Crystal, Space group, Case, Functional, Remark, Result
Ti5NiGa4 intermetallic, P4/mmm, "(110) face, 5.9 Å film", PBEsol, doubtful, density of states N(E) averaged over approximately E_F ± 0.2 eV 1.113 states/eV per atom
lanthanum rhodium aluminum germanide (La3RhAl3Ge2), P-62m, "(10-10) face, 18.7 Å film", r²SCAN, -, density of states N(E) averaged over approximately E_F ± 0.2 eV 0.434 states/eV per atom
Ti5Fe4Ga intermetallic, P4/mmm, -, HSE06, -, density of states N(E) averaged over approximately E_F ± 0.2 eV 0.219 states/eV per atom
W2IrRh intermetallic, -, "slab model of the (110) surface, about 8 Å thick", TM, -, density of states N(E) averaged over approximately E_F ± 0.2 eV 0.958 states/eV per atom
Fe5Co4 intermetallic, I4/mmm, "(110) face, 5.9 Å film", PBEsol, -, density of states N(E) averaged over approximately E_F ± 0.2 eV 0.896 states/eV per atom; spin polarization near E_F -55.15 %; largest local magnetic moment (spin contribution) 2.757 μB
Ru4RhAl5 intermetallic, P4/mmm, -, PBEsol, -, density of states N(E) averaged over approximately E_F ± 0.2 eV 0.668 states/eV per atom; arithmetic mean of the Voigt and Reuss shear moduli 115.6 GPa; VRH-averaged elastic modulus E 294.7 GPa; elastic stiffness constant C11 344.7 GPa; elastic stiffness constant C12 156.2 GPa; elastic stiffness constant C13 152.8 GPa
Ta2Nb2Ru intermetallic, I4/mmm, "(001) face, 16.3 Å film", r²SCAN, -, density of states N(E) averaged over approximately E_F ± 0.2 eV 1.159 states/eV per atom
zirconium titanium tungsten nitride (ZrTi2WN2), Amm2, -, r²SCAN, -, density of states N(E) averaged over approximately E_F ± 0.2 eV 0.525 states/eV per atom